Simulation summary

- AlCu4S4 [#121]: r²SCAN 3d-projected local density of states at the Fermi level per eV per copper atom 0.42, 3p-projected local density of states at the Fermi level per eV per aluminum atom 0.014, 3p-projected local density of states at the Fermi level per eV per sulfur atom 0.42